{"compound": "Ti3CrCN3", "space_group": "R3m", "system": "Sn substituting for Ti (site 1 of 3), 8.33% Sn", "method": "vdW-DF-cx", "density of states N(E) averaged over approximately E_F ± 0.4 eV [states/eV per atom]": 0.369, "electron spin polarization in an energy window around E_F [%]": 0.76, "total spin magnetic moment of the cell [μB]": 8.353, "largest local magnetic moment (spin contribution) [μB]": 2.225}
{"compound": "MoNbS2Se2", "space_group": "P3m1, no. 156", "system": "substitutional Sb impurity at the Se site (next to 3 Nb), 1 in every 8 substituted", "method": "r²SCAN+D3(BJ)", "density of states N(E) averaged over approximately E_F ± 0.4 eV [states/eV per atom]": 0.306}